Calculated properties

hybrid DFT (HSE06) predicts that potassium magnesium chloride (Pnma) has a calculated minimum direct energy gap of 6.56 eV.

DFT (r2SCAN) gives PtSc<sub>3</sub>Si<sub>3</sub> (Pnma) an atomic volume of 17.2 A^3/atom.

DFT (r2SCAN) predicts that the (102) face of Sn<sub>2</sub>Ni<sub>2</sub>Ce (P4/nmm) has an E<sub>vac</sub> − E<sub>F</sub> of 3.99 eV.

r²SCANh predicts that Mg18Zn17SnSe18S18 (P3m1) has an E<sub>form</sub> of -1.25 eV per atom.

r²SCAN+rVV10 predicts that Pt<sub>5</sub>Mg<sub>2</sub>Si<sub>3</sub> (P4/mbm) has a net magnetic moment μ of 0.00 μB per atom.

DFT (r2SCAN) gives the (021) surface of MgCu3 (Pmmn) an E<sub>vac</sub> − E<sub>F</sub> of 4.26 eV.

the study of a defect (r²SCAN, against HSE06's band edges) predicts that an interstitial H atom in indium monosulfide (I4/mmm) has a defect formation energy at mid-gap under the most favorable growth conditions of 1.30 eV.

GW (G₀W₀@r²SCAN) predicts that strontium gallate (P2<sub>1</sub>/c) (start: r²SCAN) has a calculated energy gap of 5.89 eV. In experiments on SrGa2O4 (phase not stated), the optical gap is 4.7 eV (optical absorption).

DFT (r2SCAN) gives HgZn2O3 (Fdd2) a density ρ of 7.81 g/cm3, an E<sub>hull</sub> (compound itself excluded from the hull) of 82 meV atom⁻¹, an atomisation energy per atom of 3.13 eV per atom and a N(E<sub>F</sub>) of 0.00 per eV per atom.

DFT (r2SCAN) gives the (110) surface of Ti4MnSb2 (I4/mcm) an E<sub>vac</sub> − E<sub>F</sub> of 4.97 eV.

r²SCAN+rVV10 gives RbInSb (P-3m1) a ⟨γ⟩_Wulff of 0.18 J m-2, a fractional area of the dominant set of symmetry-equivalent faces on the Wulff polyhedron of 51 %, an ECS flatness of 2.73, a degree of elongation of the equilibrium particle shape of 1 and an energy of formation for a particle 5 nanometres in size of -0.247 eV per atom.

hybrid DFT (HSE06) predicts that SnIn<sub>2</sub>S (I-42d) has a calculated energy gap of 0.26 eV.

DFT (r2SCAN) gives matlockite-type barium fluoroiodide (P4/nmm) a density ρ of 5.34 g/cm3, an E<sub>hull</sub> (compound itself excluded from the hull) of -65 meV atom⁻¹ and an atomisation energy per atom of 4.59 eV per atom. As measured, BaIF (P4/nmm) has a density of 5.45 g/cm³ (Eu-doped).

DFT (r2SCAN) predicts that the (331) surface of NbMo (Fd-3m) has an E<sub>surf</sub> of 2.87 J m-2.

r²SCANh gives ZrSrN<sub>2</sub> (R-3m) a net magnetic moment μ of 0.00 μB per atom.

r²SCAN+rVV10 gives ZnAg<sub>2</sub>GeTe<sub>4</sub> (I-4) a density ρ of 5.97 g/cm3, an E<sub>hull</sub> (compound itself excluded from the hull) of -2 meV atom⁻¹ and an atomisation energy per atom of 2.93 eV per atom.

DFT (r2SCAN) predicts that τ-Co<sub>20</sub>Ti<sub>3</sub>B<sub>6</sub> has a lowest antisite pair formation energy of 0.73 eV.

DFT (r2SCAN) gives Cd<sub>2</sub>Hg<sub>3</sub> (Fdd2) a net magnetic moment μ of 0.00 μB per atom.

r²SCAN, against HSE06's band edges gives an interstitial P atom in arsenopyrite-type iridium pernitride a defect donor level below the conduction band edge of 0.46 eV and a trap depth of the deepest defect level, relative to the nearest band edge of 0.46 eV.

r²SCAN0 predicts that Sc<sub>4</sub>Sr<sub>3</sub>O<sub>9</sub> (R3) has an atomic volume of 13.5 A^3/atom.

hybrid DFT (HSE06) gives SnY<sub>2</sub>Se (Cmcm) a calculated energy gap of 0.00 eV.

hybrid DFT (HSE06) gives GaScZnO<sub>4</sub> (C2/m) a calculated energy gap of 4.38 eV.

DFT (r2SCAN) gives CuSi<sub>2</sub>Sb<sub>3</sub> (Cc) an atomic volume of 26.4 A^3/atom.

DFT (r2SCAN) gives HgMg<sub>2</sub>Te<sub>3</sub> (Cc) a r2SCAN high-frequency relative permittivity of 6.61.